{"compound": "Cu2ZnGeS2Se2", "space_group": "Fmm2", "system": "neutral germanium vacancy, supercell size: 32 atoms, reference: pure elements", "method": "hybrid DFT (HSE06)", "remark": "doubtful: it includes the strain energy of another functional's geometry", "formation energy [eV]": 4.55}
{"compound": "Pd5AuAl6", "space_group": "P2/m", "system": "neutral aluminum vacancy (next to 6 Al, 2 Au and 6 Pd), supercell size: 24 atoms, reference: pure elements", "method": "DFT (r2SCAN)", "formation energy [eV]": 1.33}
{"compound": "La3Pt2Pd2Ge4", "space_group": "Immm", "system": "neutral La vacancy (14-fold site), 33-atom cell, from the pure elements", "method": "rev-vdW-DF2", "remark": "doubtful: it includes the strain energy of another functional's geometry", "formation energy [eV]": 4.27}
{"compound": "Ba2GeTe5", "space_group": "Cm", "system": "neutral germanium vacancy, supercell size: 32 atoms, reference: pure elements", "method": "DFT-PBEsol", "formation energy [eV]": 0.62}
{"compound": "Y2Sc4AlN7", "space_group": "R-3m", "system": "neutral nitrogen vacancy (site 2 of 4), supercell size: 42 atoms, reference: pure elements", "method": "DFT-PBEsol", "formation energy [eV]": 3.27}
{"compound": "Ge3C2", "space_group": "I-4m2", "system": "neutral germanium vacancy (site 4 of 4), germanium-rich, 50 atoms/cell", "method": "DFT-PBEsol", "formation energy [eV]": -4.89}
{"compound": "Zn3SSeTe", "space_group": "Imm2", "system": "neutral S vacancy, 30-atom cell, from the pure elements", "method": "DFT-PBEsol", "formation energy [eV]": 3.68}
{"compound": "Mg2LaPt2", "space_group": "P4/mmm", "system": "neutral Mg vacancy, 30-atom cell, from the pure elements", "method": "DFT-PBEsol", "formation energy [eV]": 1.58}